Simulation summary

Compound	Theory	Remark	Gate dielectric density [g/cm^3]	ion-clamped dielectric constant of the insulator
GaN with an a-AlLaO₃ overlayer	r2SCAN	a learned potential made the glass	4.78	3.42